First-principles data

| Formula | Symmetry | System | Functional | Remark | ΔE_sub [eV] |
|---|---|---|---|---|---|
| η-Ni₂OTi₄ | - | Fe on the Ni site, 1/8 substitution | DFT-PBEsol | - | 0.15 |
| AsIn₂La₅ | I4/mcm, #140 | Sn on the As site, 1/4 substitution | r2SCAN+SOC | doubtful: it includes the strain energy of another functional's geometry | 0.81 |
| As₂GeTe₄ | R-3m, #166 | Rh on the Te site (3-fold site), 1/16 substitution | DFT (LDA) | doubtful: it includes the strain energy of another functional's geometry | -0.09 |
| Cd₂Mg₃Te₆Zn | P-4m2, #115 | Bi on the Te site (site 2 of 3), 1/24 substitution | DFT-PBEsol | doubtful | 2.14 |
| HgSeTe₃Zn₃ | Amm2, #38 | Ga on the Zn site (next to 1 Se and 3 Te), 1/12 substitution | vdW-DF | doubtful: it includes the strain energy of another functional's geometry | 0.47 |
| GeSi₃ | P-4m2, #115 | In on the Ge site (site 1 of 2), 1/12 substitution | DFT-r2SCAN | - | 1.21 |
| BaPt4Ge12 | Im-3 | Ag substituting for Pt, 1 in 8 | rev-vdW-DF2 | - | 1.61 |
| In3Ga2AlN6 | P2 | P substituting for N (next to 2 Ga and 2 In), 1 in 12 | DFT-r2SCAN | - | 1.50 |
| stibnite Sb2S3 | Pnma | Ni substituting for Sb (5-fold site), 1 in 16 | r2SCAN+rVV10 | - | 0.90 |
| NpSi₂ | C2/c, #15 | Ta on the Np site, 1/8 substitution | DFT (LDA) | doubtful: it includes the strain energy of another functional's geometry | 0.83 |
| wurtzite MgSe | - | Hf on the Mg site, 1/24 substitution | AM05 | doubtful: it includes the strain energy of another functional's geometry | 3.17 |
| In2Ga4As3Sb3 | P31m | Sn substituting for As, 1 in 9 | SCAN+rVV10 | doubtful: it includes the strain energy of another functional's geometry | 1.12 |
| D03 AlCu₃ | - | Pd on the Al site, 1/8 substitution | DFT-r2SCAN | doubtful | 0.56 |
| CsRb₃Sn₂Zn₂ | Pm, #6 | Ga on the Zn site, 1/8 substitution | DFT-r2SCAN | - | 0.21 |
| HfP₂Sb₂Zr₃ | P3m1, #156 | Br on the P site (next to 3 Hf and 3 Zr), 1/8 substitution | r2SCAN+SOC | doubtful: it includes the strain energy of another functional's geometry | 2.78 |
| AgCu8Se6 | R-3 | S substituting for Se, 1 in 12 | DFT-HSE06 | doubtful: the cells may differ in a second way, such as a distortion that only some of them made, so their differences needn't come from the stated change | -0.07 |